Calculated properties

At the rVV10 level, CaPb2O2Cl2 [C2/m] shows a formation energy of -1.93 eV/atom.
At the DFT (r2SCAN) level, Na3CrSiCO7 [P21/m] shows a formation energy of -2.28 eV/atom.